First-principles data

1. decomposition of adsorbed SiH₃N(C(CH₃)(NCH₃))(CH₃) to adsorbed N,N'-dimethylacetamidinate and adsorbed SiH₃ over Ru(101̄1), Me-amd: N,N'-dimethylacetamidinate: r2SCAN+rVV10//rev-vdW-DF2 (remark: the same calculation in rev-vdW-DF2 missed its lab check; it probably has a faster way to split; only an estimate, as no saddle converged; a reactant or product has no intact minimum) apparent activation energy relative to the gas-phase reactant -0.68 eV
2. the reaction Mo(C6H6)(CO)3* → Mo(C6H6)(CO)2* + CO* on Mo(110) precovered with 11.4 O per nm², 1.75 nm² cell: rev-vdW-DF2 (remark: this method missed its lab check on clean surfaces' barriers; the layer has a lower arrangement that the search missed; the layer rearranges into a higher form than its reference, and a lower one may exist) apparent activation energy relative to the gas-phase reactant -1.60 eV
3. Si₂H₆* → SiH₃SiH₂* + H* on Rh(111) precovered with 4.0 Cl/nm², surface cell area 1.01 nm²: r2SCAN+rVV10//rev-vdW-DF2 (remark: the same calculation in rev-vdW-DF2 missed its lab check on clean surfaces' barriers; any barrier to entering the layer is left out; the saddle is mainly another motion than the bond's breaking; the slab's lower magnetic state isn't used; the top lies below the separated reactants or products) apparent activation energy relative to the gas-phase reactant -0.82 eV